Computed values

a parallel bilayer of MoSe2 on WSe2 in AbA BcB stacking, sites lettered from the bottom, anions in capitals, strained to a common lattice, in an applied vertical field D/ε0, positive upward, atoms held fixed
functional: rev-vdW-DF2
remark: not checked against measurements
out-of-plane electronic polarizability per unit area divided by ε_0 (slope of potential step vs. field): 11.36 Å

bare Mo(110), reaction Mo(cht)(CO)3 → Mo(cht)(CO)2* + CO* (Mo(cht)(CO)3 = tricarbonyl(cycloheptatriene)molybdenum) at a full inhibitor layer of aniline (bound by aniline → C6H6N* + ½ H2; 2.6 per nm²), less one molecule per cell,, 1.54 nm² cell, gas at 10 Pa
functional: transition-state theory on optB88-vdW//r2SCAN+rVV10
remark: not checked against measurements; a spectator ligand has slipped on or left its metal; an unconfirmed saddle; with estimated vibrations
Arrhenius activation energy of the surface reaction starting from the adsorbed state at 250 °C: 1.20 eV
log k (base 10, k in s⁻¹) for the surface reaction from the adsorbed state at 250 °C: 1.6
log10 of the backward rate constant (s⁻¹) at 250 °C: 12.5
log10(r_fwd / s⁻¹) per site at 250 °C, reverse reaction neglected: 1.6